{"compound": "orthorhombic TiCoIrPt", "space_group": "Pmmm", "method": "DFT-r2SCAN", "Ti 3d orbital occupancy per atom": 2.9, "DOS-weighted average of E − E_F over occupied Ti 3d states [eV]": -2.90, "Co 3d orbital occupancy per atom": 7.7, "DOS-weighted average of E − E_F over occupied Co 3d states [eV]": -2.39, "Ir 5d orbital occupancy per atom": 8.0, "DOS-weighted average of E − E_F over occupied Ir 5d states [eV]": -3.27}
{"compound": "monoclinic C6H15NO4", "space_group": "C2", "method": "r2SCAN+rVV10", "C 2p orbital occupancy per atom": 2.8, "centroid of the occupied C 2p PDOS (E_VBM = 0) [eV]": -4.20, "H 1s orbital occupancy per atom": 0.6, "centroid of the occupied H 1s PDOS (E_VBM = 0) [eV]": -4.88, "O 2p orbital occupancy per atom": 4.6, "centroid of the occupied O 2p PDOS (E_VBM = 0) [eV]": -3.19}
{"compound": "monoclinic Zr2Cr2Ge2C", "space_group": "C2/m", "method": "DFT-r2SCAN", "Zr 4d orbital occupancy per atom": 3.0, "DOS-weighted average of E − E_F over occupied Zr 4d states [eV]": -2.84, "Cr 3d orbital occupancy per atom": 5.1, "DOS-weighted average of E − E_F over occupied Cr 3d states [eV]": -2.47, "Ge 4s orbital occupancy per atom": 1.3, "DOS-weighted average of E − E_F over occupied Ge 4s states [eV]": -9.71}
{"compound": "monoclinic Ba6Bi2IBr3", "space_group": "C2/m", "method": "r2SCAN+rVV10", "I 5p orbital occupancy per atom": 5.7, "DOS-weighted average of E − E_F over occupied I 5p states [eV]": -5.63, "Br 4p orbital occupancy per atom": 5.8, "DOS-weighted average of E − E_F over occupied Br 4p states [eV]": -6.08}